Simulation summary

α-cristobalite SiO2(101) at a hydroxyl coverage of 4.9 nm⁻² (one OH per silanol Si), reaction O-GaEt2* + OH → O-GaEt(CH2CH2)* + H2O (hydrogen abstraction by a radical; following O-H* + GaEt3 → O-GaEt2* + C2H6; the grafted Ga is bonded to one O and one OH of the surface), periodic cell with a 1.63 nm² cross section by HSE06-D3(BJ)//r2SCAN+rVV10 (remark: not checked against measurements; no saddle was found) → overall barrier (largest rise from any state to a later one, desorption included) 0.55 eV